Simulation summary

Task: estimate the ωB97M-V/C-PCM//B3LYP-D4 result for the aqueous cleavage of the B-O bond of B(OH)2-OH by H2O2 (keeping its O-O bond) (3 further explicit waters, etchant at 1 mol/L, associative path) (remark: this method missed its lab check; the change with temperature is unreliable).
Answer: log10 k (Eyring, per bond, k in s⁻¹, 80 °C, 1 M etchant) 1.7

Q: What does r2SCAN-D4/SMD//B3LYP-D4 give for the aqueous cleavage of the Si-O bond of Si(OH)-O at a corner of the cage Si4O6, whose other corners bear H (a cluster model of SiO2) by HF (3 further explicit waters, etchant at 1 mol/L, associative path) (remark: this method missed its lab check; the change with temperature is unreliable)?
A: The log10 k (Eyring, per bond, k in s⁻¹, 80 °C, 1 M etchant) is 5.6.

Task: estimate the LC-ωPBE-D3(BJ)/SMD//B3LYP-D4 result for Si–O hydrolysis (cluster: Si(OH)F2-OSi(OH)3, model for: SiO2, reagent and solvent: water) (3 further explicit waters, in pure water, associative path) (remark: this method missed its lab check; the change with temperature is unreliable).
Answer: lg(k/s⁻¹) per bond from Eyring theory in pure H2O at 80 °C 5.4 and lg(k/s⁻¹) per bond from Eyring theory in pure H2O at 160 °C 5.1

Task: estimate the LC-ωPBE-D3(BJ)/SMD//B3LYP-D4 result for the aqueous cleavage of the Hf-O bond of Hf(OH)3-OTi(OH)3 (a cluster model of doped or mixed HfO2) by OH⁻ (3 further explicit waters, etchant at 1 mol/L, hydrolysis) (remark: this method missed its lab check; the change with temperature is unreliable; the metal has fewer neighbors than in many solids, so may react far more easily than its film; the metal may hold too few waters; ωB97M-V's barriers on metals are below measured ones; forms with a further bridge, which can be much lower, were left out).
Answer: log10 k (Eyring, per bond, k in s⁻¹, 80 °C, 1 M etchant) 2.4

Q: What does ωB97M-V/C-PCM//B3LYP-D4 give for the Si-Br cleavage reaction between the HF2⁻ anion and halogen-etched silicon in aqueous media (cluster model: SiH(SiH3)2-Br) (3 further explicit waters, etchant at 1 mol/L, associative path) (remark: this method missed its lab check; the change with temperature is unreliable)?
A: The log10 k (Eyring, per bond, k in s⁻¹, 80 °C, 1 M etchant) is 1.9.

Q: What does ωB97M-V/C-PCM//B3LYP-D4 give for the oxidative attack of the HO2⁻ ion in water on the Si–Si bond of SiF2-Si at a (100)-type edge of the hydrogen-terminated Si10 cage model of silicon (3 further explicit waters, etchant at 1 mol/L, multistep oxidation) (remark: this method missed its lab check; the change with temperature is unreliable; rough, as its top isn't a saddle)?
A: The log10 k (Eyring, per bond, k in s⁻¹, 80 °C, 1 M etchant) is 7.2.

Task: estimate the r2SCAN-D4/SMD//B3LYP-D4 result for the aqueous cleavage of the Ge-H bond of GeH(GeH3)2-H (a cluster model of germanium) by water (4 further explicit waters, in pure water, direct path with no adduct) (remark: this method missed its lab check; the change with temperature is unreliable; ωB97M-V's barriers for Ge and SiGe are far above those from measured etch rates).
Answer: lg(k/s⁻¹) per bond from Eyring theory in pure H2O at 80 °C -13.4 and lg(k/s⁻¹) per bond from Eyring theory in pure H2O at 160 °C -10.4

Task: estimate the PBE0-D3(BJ)/SMD//B3LYP-D4 result for the acidic hydrolysis of SiCl2(OH)-Cl with H3O⁺ in aqueous solution (Si–Cl bond scission) (3 further explicit waters, etchant at 1 mol/L, associative path) (remark: this method missed its lab check; the change with temperature is unreliable; probably too high, as the hydronium must stay beside the bond).
Answer: log10 k (Eyring, per bond, k in s⁻¹, 80 °C, 1 M etchant) 0.5 and log10 k (Eyring, per bond, k in s⁻¹, 160 °C, 1 M etchant) 0.9

Task: estimate the PBE0-D3(BJ)/SMD//B3LYP-D4 result for the reaction of SiH(SiH3)2-SiH3 with H2O2/NH3 in water (Si-Si bond oxidation, silicon cluster model) (3 further explicit waters, etchant at 1 mol/L, its parts already together, multistep oxidation) (remark: this method missed its lab check; the change with temperature is unreliable).
Answer: log10 of the Eyring rate constant per bond (s⁻¹) at 80 °C and 1 M preassociated etchant -0.1

Task: estimate the ωB97M-V/C-PCM//B3LYP-D4 result for H3PO4-assisted hydrolysis of the Si–N bond in the SiCN cluster model Si(OH)3-N(CH3)2 in aqueous solution (3 further explicit waters, etchant at 1 mol/L, associative path) (remark: this method missed its lab check; the change with temperature is unreliable; ωB97M-V's Si-N barriers are far below those from measured etch rates).
Answer: log10 k (Eyring, per bond, k in s⁻¹, 80 °C, 1 M etchant) 7.3 and log10 k (Eyring, per bond, k in s⁻¹, 160 °C, 1 M etchant) 8.3

Task: estimate the ωB97M-V/C-PCM//B3LYP-D4 result for the aqueous cleavage of the Si-O bond of Si(OH)2-O in the ring Si(OH)2O(Si(OH)2O) (a cluster model of strained SiO2) by F⁻ (3 further explicit waters, etchant at 1 mol/L, associative path) (remark: this method missed its lab check; the change with temperature is unreliable).
Answer: log10 k (Eyring, per bond, k in s⁻¹, 80 °C, 1 M etchant) 8.9

Task: estimate the DLPNO-CCSD(T)/CBS//B3LYP-D4 plus ωB97M-V/SMD solvation result for the aqueous-phase hydrolysis of the Si-O linkage by H3O⁺ in the Si(OH)3-OSiH3 cluster representing SiO2 (no further explicit waters, etchant at 1 mol/L, associative path) (remark: this method missed its lab check; the change with temperature is unreliable; with so few waters the separated reactants lie too high, so the etchant seems too reactive).
Answer: log10 k (Eyring, per bond, k in s⁻¹, 80 °C, 1 M etchant) 0.1 and log10 k (Eyring, per bond, k in s⁻¹, 160 °C, 1 M etchant) 1.5

Q: What does DLPNO-CCSD(T)/CBS//B3LYP-D4 plus ωB97M-V/SMD solvation give for the scission of the B–O bond in the borosilicate glass model cluster B(OH)2-OSi(OH)3 by aqueous HF2⁻ (3 further explicit waters, etchant at 1 mol/L, associative path) (remark: this method missed its lab check; the change with temperature is unreliable; a lower path may exist)?
A: The log10 k (Eyring, per bond, k in s⁻¹, 80 °C, 1 M etchant) is 5.5.

Task: estimate the PBE0-D3(BJ)/SMD//B3LYP-D4 result for the aqueous cleavage of the Ge-Sn bond of Ge(OH)3-SnH3 (a cluster model of GeSn) by water (3 further explicit waters, in pure water, associative path) (remark: this method missed its lab check; the change with temperature is unreliable).
Answer: lg(k/s⁻¹) per bond from Eyring theory in pure H2O at 80 °C -7.3 and lg(k/s⁻¹) per bond from Eyring theory in pure H2O at 160 °C -5.1

Q: What does r2SCAN-D4/SMD//B3LYP-D4 give for the aqueous cleavage of the Si-O bond of Si(CH2Cl)(OH)2-OSiH3 (a cluster model of a low-k film or a silane's monolayer) by HF (3 further explicit waters, etchant at 1 mol/L, associative path) (remark: this method missed its lab check; the change with temperature is unreliable)?
A: The log10 k (Eyring, per bond, k in s⁻¹, 80 °C, 1 M etchant) is 4.4.

Task: estimate the PBE0-D3(BJ)/SMD//B3LYP-D4 result for the aqueous cleavage of the In-O bond of InF2(H2O)-OIn(OH)2(H2O) (a cluster model of In2O3) by HCl (3 further explicit waters, etchant at 1 mol/L, its parts already together, a path on which the metal first binds the new group) (remark: this method missed its lab check; the change with temperature is unreliable; the metal has fewer neighbors than in many solids, so may react far more easily than its film; the metal may hold too few waters; ωB97M-V's barriers on metals are below measured ones; forms with a further bridge, which can be much lower, were left out).
Answer: log10 of the Eyring rate constant per bond (s⁻¹) at 80 °C and 1 M preassociated etchant 6.3

Task: estimate the r2SCAN-D4/SMD//B3LYP-D4 result for the reaction of the F⁻ anion with the silicon nitride model compound Si(NH2)(OH)2-NH2 to break the Si–N bond under aqueous conditions (3 further explicit waters, etchant at 1 mol/L, associative path) (remark: this method missed its lab check; the change with temperature is unreliable; ωB97M-V's Si-N barriers are far below those from measured etch rates).
Answer: log10 k (Eyring, per bond, k in s⁻¹, 80 °C, 1 M etchant) 3.3

Task: estimate the PBE0-D3(BJ)/SMD//B3LYP-D4 result for the aqueous cleavage of the Si-N bond of Si(NH2)-NH at a corner of the cage Si4(NH)6, whose other corners bear H (a cluster model of silicon nitride) by water (3 further explicit waters, in pure water, associative path) (remark: this method missed its lab check; the change with temperature is unreliable; ωB97M-V's Si-N barriers are far below those from measured etch rates).
Answer: lg(k/s⁻¹) per bond from Eyring theory in pure H2O at 80 °C 0.6 and lg(k/s⁻¹) per bond from Eyring theory in pure H2O at 160 °C 1.3

Task: estimate the DLPNO-CCSD(T)/CBS//B3LYP-D4 plus ωB97M-V/SMD solvation result for Si-Si bond cleavage in SiH(SiH3)2-SiH3 (a cluster model of silicon) by OH⁻ in aqueous solution (3 further explicit waters, etchant at 1 mol/L, associative path) (remark: this method missed its lab check; the change with temperature is unreliable).
Answer: log10 k (Eyring, per bond, k in s⁻¹, 80 °C, 1 M etchant) 0.8

Q: What does LC-ωPBE-D3(BJ)/SMD//B3LYP-D4 give for the attack of aqueous HF on Si(GeH3)2F–H (molecular model of SiGe) with Si–H bond rupture (3 further explicit waters, etchant at 1 mol/L, associative path) (remark: this method missed its lab check; the change with temperature is unreliable)?
A: The log10 k (Eyring, per bond, k in s⁻¹, 80 °C, 1 M etchant) is 1.6.

Task: estimate the LC-ωPBE-D3(BJ)/SMD//B3LYP-D4 result for Zr–O bond cleavage in ZrF3-OZr(OH)3 (a cluster model of ZrO2) by HF in aqueous solution (3 further explicit waters, etchant at 1 mol/L, a path on which the metal first binds the new group) (remark: this method missed its lab check; the change with temperature is unreliable; another path, with a much lower barrier, may be taken instead; the metal has fewer neighbors than in many solids, so may react far more easily than its film; the metal may hold too few waters; ωB97M-V's barriers on metals are below measured ones; forms with a further bridge, which can be much lower, were left out).
Answer: log10 k (Eyring, per bond, k in s⁻¹, 80 °C, 1 M etchant) 4.4

Q: What does ωB97M-V/C-PCM//B3LYP-D4 give for HF-induced Ge–O bond rupture in the germanium model cluster Ge(GeH3)3–OH in aqueous media (3 further explicit waters, etchant at 1 mol/L, direct path with no adduct) (remark: this method missed its lab check; the change with temperature is unreliable)?
A: The log10 k (Eyring, per bond, k in s⁻¹, 80 °C, 1 M etchant) is -1.2.

Q: What does ωB97M-V/C-PCM//B3LYP-D4 give for the aqueous cleavage of the Si-B bond of Si(OH)3-BH3⁻ (a cluster model of boron-doped silicon) by HF2⁻ (3 further explicit waters, etchant at 1 mol/L, direct path with no adduct) (remark: this method missed its lab check; the change with temperature is unreliable; continuum solvation is poor at so high a charge)?
A: The log10 k (Eyring, per bond, k in s⁻¹, 80 °C, 1 M etchant) is -5.6.

Task: estimate the ωB97M-V/C-PCM//B3LYP-D4 result for the aqueous wet-etch step in which water, with help from H3PO4, breaks the Si-O bond of the low-k OSG model Si(OSiH3)2(CH3)-OSiH3 (3 further explicit waters, etchant at 1 mol/L, associative path) (remark: this method missed its lab check; the change with temperature is unreliable).
Answer: log10 k (Eyring, per bond, k in s⁻¹, 80 °C, 1 M etchant) -6.3 and log10 k (Eyring, per bond, k in s⁻¹, 160 °C, 1 M etchant) -4.7